DFT results

Formula  Symmetry  System  Method  Remark  Result
rock salt GaN with Ca on 16.7% of the cation sites and Zr on 16.7% of the cation sites  -  stress-free, one quasi-random Ga32Ca8Zr8N48 cell  HSE06 on r²SCAN+rVV10 geometries  the same calculation in r2SCAN+rVV10 missed its lab check  ΔE relative to wurtzite 417.2 meV per formula unit
free pair of neutral tin and antimony atoms  -  energy: CM frame, scattering: classical, potential: repulsive part, state: lowest found  scalar-relativistic r²SCAN  not checked against measurements  transport cross-section σ<sub>tr</sub> at E = 100 eV 5.54 Å²; transport cross-section σ<sub>tr</sub> at E = 300 eV 3.63 Å²; transport cross-section σ<sub>tr</sub> at E = 1000 eV 2.08 Å²; transport cross-section σ<sub>tr</sub> at E = 3000 eV 1.12 Å²
gaseous SiHMeCl  -  name: chlorohydrido(methyl)silicon  CCSD(T)//ωB97X-D3(BJ)  not checked against measurements  ionization energy without geometry relaxation 8.30 eV; adiabatic ionisation potential (AIP) 7.24 eV; vertical electron affinity (VEA) 0.91 eV; negative-ion vertical detachment energy 2.33 eV
elementary step CH<sub>3</sub>OH* + * → CH<sub>3</sub>O* + H* on Ru(0001)  -  -  RPBE//rev-vdW-DF2  not checked against measurements  reaction energy with each species adsorbed separately -0.46 eV
amorphous In-Ga-Zn oxide (In:Ga:Zn = 1:1:2)  -  Zn atom (bonded to 4 O; 2.96 Å from the defect) at an O vacancy holding two H (charge 0; as two H on metals; the missing O was bonded to 2 In and 2 Zn; nearest metals Zn at 2.1 Å, Zn at 2.2 Å, In at 2.2 Å, In at 2.5 Å and Zn at 3.5 Å)  DFT-r2SCAN  not checked against measurements; a learned potential made the glass; with the core hole its sign may differ  initial-state contribution to the Zn 1s binding energy shift from the average over Zn atoms in the defect-free film 0.01 eV; ΔE<sub>B</sub>(Zn 1s, initial state) with respect to the same site in the defect-free cell 0.11 eV
Si(SiH<sub>3</sub>)F<sub>2</sub>-H + H<sub>2</sub>O<sub>2</sub> reaction (aqueous Si-H oxidation, cluster model of Si)  -  3 additional explicit water molecules, 1 M etchant, stepwise oxidation  LC-ωPBE-D3(BJ)/SMD//B3LYP-D4  this method missed its lab check  complexation free energy at 25 °C (reactant complex minus separated reactants) 27.8 kJ/mol; free energy of TS1 (Si–O formation with H transfer) relative to the isolated reactants at 25 °C 33.1 kJ/mol; ΔG(separated reactants → intermediate adduct) at 25 °C 31.9 kJ/mol; Gibbs free energy of TS2 (H–O formation, Si–H and O–O cleavage, H transfer) relative to the separated reactants at 25 °C 116.1 kJ/mol; relative free energy of the product complex (PC) at 25 °C, with the sum of the isolated reactants set to zero -440.5 kJ/mol
SiMeCl3 adsorbed on α-quartz SiO2(0001) with 9.7 geminal silanols per nm²  -  coverage 0.70 per nm², intact  r²SCAN+rVV10  -  net atoms-in-molecules (Bader) charge on the adsorbate 0.01 e; adsorption-induced vacuum level shift 0.01 eV
B/P co-doped amorphous silica (3 B and 2 P per 14 Si, Si<sub>28</sub>B<sub>6</sub>P<sub>4</sub>O<sub>75</sub> supercell)  -  reaction B-O + HF → B-F + H-O of one molecule with one B-O bond, B–O scission at a site chosen as representative, 1.36 Å bond, target B bound to 3 O, leaving-group O shared by 1 B and 1 Si with a bridging angle of 124°  r²SCAN+rVV10  this method missed its lab check on reaction energies; the glass is a bond-switching model; the attacked bond doesn't fully break  Gibbs free energy of reaction at 25 °C with each gas at 1 bar 0.18 eV; Gibbs free energy of reaction at 400 °C with each gas at 1 bar 0.73 eV; Gibbs free energy of reaction at 900 °C with each gas at 1 bar 1.43 eV
surface reaction MoCl<sub>4</sub>_ads → MoCl<sub>3</sub>_ads + Cl_ads on Mo(110) with 5.3 × 10¹⁴ cm⁻² of preadsorbed Cl  -  slab cell with a surface area of 1.12 nm²  RPBE//rev-vdW-DF2  the layer rearranges into a higher form than its reference, and a lower one may exist; further bonds break past the saddle  energy of the activated complex relative to the reactant in the gas phase -0.99 eV; ΔE<sub>TS</sub> relative to the clean surface (gas-phase reference for both) 2.44 eV
[Fe(NH<sub>3</sub>)<sub>4</sub>(H<sub>2</sub>O)<sub>2</sub>]²⁺(aq)  -  six-coordinate octahedral, quintet spin state  ωB97M-V/SMD//B3LYP-D4 with no outer waters  a species may have a lower form  lowest Wiberg bond order from Fe to ammonia 0.19; highest Wiberg bond order from Fe to ammonia 0.20; Wiberg bond index for Fe–O(aqua) 0.12
structure with 4 atomic layers of rocksalt HfN (001) sandwiched between hcp ruthenium (0001) leads  -  bottom-to-top order, 5:3:5 commensurate interface supercell (surface cells per layer), max. strain 2.3%, layer-to-layer twist of close-packed rows 14°, then 14°  PBEsol + Landauer transport  the same calculation in r2SCAN missed its lab check on sharp joins of pure metals; an idealized interface  Sharvin-corrected specific resistance 3.04 fΩ m²; average probability of electron reflection 83.6 %; G/A (Landauer) 0.2756 ×10¹⁵ S/m²
bare C54-TiSi2(001)  -  surface Ti atom (bonded to 8 Si, and to F of the adsorbate; 0.1 Å above the adsorbate-free surface's top heavy atom; one of 3 alike) beside reacted SF6 (split into F3S (on Si) and 3 × F (on Ti)), coverage 0.64 per nm²  r²SCAN ΔSCF on r²SCAN+rVV10 geometries  its lab check passed, but had no case like this; the thin slab distorts; the surface is metastable, as it has a lower form; its calibration, in a metal, may not carry over; other products may be lower  binding energy E<sub>b</sub> of the titanium 2p3/2 level with respect to the Fermi energy after calibration to one experimental line 454.47 eV
YB<sub>2</sub>C<sub>2</sub>  P4/mbm, #127  DFT-r2SCAN optimised crystal structure  DFT-r2SCAN  -  average carrier speed at the Fermi level 8.26 ×10⁵ m/s
gaseous CHCl2Br  -  name: bromodichloromethane  r²SCAN-D4//ωB97X-D3(BJ)  this method's mean absolute error is over its lab check's limit  ionization energy without geometry relaxation 10.38 eV
tetragonal (P42/nmc) ZrO2 with Ga on 6.25% of the cation sites and compensating vacancies on 1.56% of the O sites  -  clamped to the polar phase's (111) plane at -1% biaxial strain, in its own lowest orientation, one quasi-random Zr30Ga2O63 cell  r²SCAN+rVV10  not checked against measurements  direction-averaged optical permittivity 5.01
CF2C(O)CHC(CF3)(O)O adsorbed on Cu(111)  -  -  rev-vdW-DF2  this method missed its lab check  formation energy ΔE<sub>f</sub> with respect to gaseous H<sub>2</sub>O, CH<sub>4</sub>, HF and H<sub>2</sub> 10.75 eV
diamond (C)  -  O<sub>C</sub> center, energetically preferred configuration in each charge state  DFT-r2SCAN  -  Ω<sub>rel</sub> for q = -1 with E<sub>F</sub> at the valence-band maximum 4.9 Å³; Ω<sub>rel</sub> for q = -1 with E<sub>F</sub> at the conduction-band minimum 4.1 Å³; biaxial strain coefficient of the defect formation energy ((001) plane, tensile positive), lowest value over all orientations, charge state -1, Fermi energy at the valence-band edge -327 meV/%; max. slope of formation energy vs. (001) biaxial tensile strain across orientational variants of the defect, q = -1, E<sub>F</sub> = VBM -83 meV/%; minimum ∂E<sub>form</sub>/∂ε over orientations, uniaxial tension along [110] with lateral relaxation, charge state -1, Fermi level at E<sub>v</sub> -170 meV/%; max ∂E<sub>form</sub>/∂ε for [110] uniaxial stress, tension positive, maximum taken over orientations, charge state q = -1, ε<sub>F</sub> = VBM 67 meV/%
ligand-exchange pathway from CrO<sub>2</sub>Cl<sub>2</sub> + Si<sub>2</sub>H<sub>6</sub> to CrH(O)<sub>2</sub>Cl + SiH<sub>3</sub>SiH<sub>2</sub>Cl in the gas phase  -  -  transition-state theory with Eckart tunneling on r²SCAN-D4//ωB97X-D3(BJ)  not checked against measurements  common logarithm of the high-pressure limiting rate coefficient in cm³ molecule⁻¹ s⁻¹ at 100 °C -28.4; common logarithm of the high-pressure limiting rate coefficient in cm³ molecule⁻¹ s⁻¹ at 200 °C -25.4; common logarithm of the high-pressure limiting rate coefficient in cm³ molecule⁻¹ s⁻¹ at 300 °C -23.4; common logarithm of the high-pressure limiting rate coefficient in cm³ molecule⁻¹ s⁻¹ at 400 °C -22.0
the reaction Ti(N(CH3)2)3(NH2)(Cp)* + H* → Ti(N(CH3)2)2(NH2)(Cp)* + HN(CH3)2* on N/Ti-terminated TiN(100)  -  -  RPBE//rev-vdW-DF2  the saddle is only one stage's, and another may be higher; DFT didn't follow the whole path  E<sub>act</sub> vs. separately adsorbed reactants 0.75 eV
Al self-diffusion along the Σ11 (332)[1-10] symmetric tilt grain boundary in fcc Al  -  -  DFT-r2SCAN  this method missed its lab check  energy required to form an Al vacancy 0.52 eV; Al self-interstitial formation energy 0.60 eV
amorphous InGaZnO4  -  O atom (bonded to 1 In and 2 Ga; 3.47 Å from the defect) at interstitial H (charge -1; as H on metal; nearest metals Ga at 1.8 Å, In at 2.0 Å, Zn at 2.3 Å, Ga at 2.9 Å and In at 3.2 Å)  DFT-r2SCAN  such values missed their lab check; a learned potential made the glass; usually not the lowest form at this charge; includes a lasting rearrangement of the glass  ¹⁷O quadrupole coupling constant (C_Q) 5.67 MHz; EFG tensor asymmetry 0.16
wurtzite ZnO  P6<sub>3</sub>mc, #186  Vac<sub>O</sub>–Vac<sub>O</sub> pair, charge +1, spin 1/2, about C1 symmetry, nucleus: Zn with 3 O at 1.95 to 1.97 Å, 5.58 Å from the atom with the most spin  r²SCAN on HSE06 geometries  this charge is never the stable one; the isotropic part lacks core polarization  ⁶⁷Zn isotropic hyperfine interaction A<sub>iso</sub> 37.1 MHz; ⁶⁷Zn anisotropic hyperfine constant b (A∥ = a + 2b) 1.65 MHz
a (100) superlattice of anatase TiO2 and ZrO2  -  1 and 1 cation planes in turn, stress-free, space group P21/m, the ideal anatase cell's axes  PBEsol on r²SCAN+rVV10 geometries  not checked against measurements  average Born effective charge of Zr along the a axis 5.32 e; site-averaged b-axis Born effective charge of zirconium 5.31 e; average Born effective charge of Zr along the c axis 5.48 e; average Born effective charge of Ti along the a axis 5.69 e; site-averaged b-axis Born effective charge of titanium 6.20 e; average Born effective charge of Ti along the c axis 5.02 e
elementary step cyclo[CH<sub>2</sub>CH<sub>2</sub>CH<sub>2</sub>CHCH]* → cyclo[CH<sub>2</sub>CH<sub>2</sub>CHCHCH]* + H* on the W(110) surface  -  -  harmonic transition-state theory on r²SCAN+rVV10//rev-vdW-DF2  the same calculation in rev-vdW-DF2 missed its lab check on barriers  base-10 logarithm of the forward reaction rate constant in s⁻¹ at 200 °C 10.7; base-10 logarithm of the forward reaction rate constant in s⁻¹ at 300 °C 11.1; base-10 logarithm of the forward reaction rate constant in s⁻¹ at 400 °C 11.4; log10 of the backward rate constant in site⁻¹ s⁻¹ at 300 °C and unit coverages 6.4; log10 of the reactive sticking coefficient at 300 °C 0.0